Computed values

[SevenNet-l3i5 (machine-learned potential)] WMoO6 (Pmm2): lowest zone-center optical phonon frequency (negative if imaginary) = -179.3 cm⁻¹
[SevenNet-0 (machine-learned potential)] Sc2LaSbO6 (R32, No. 155): lowest zone-center optical phonon frequency (negative if imaginary) = -128.7 cm⁻¹
[PBE] Na4B2O5 (C2/c, No. 15), (100) biaxial strain, ε_∥ = +2%, ε_⊥ = 0: lowest zone-center optical phonon frequency (negative if imaginary) = 73.45 cm⁻¹, mean electronic dielectric constant ε_∞ = 2.422, mean long-wavelength refractive index = 1.556
[PBE+D3(BJ)] AlB3N3Sb (Pmm2, No. 25): lowest zone-center optical phonon frequency (negative if imaginary) = -201.3 cm⁻¹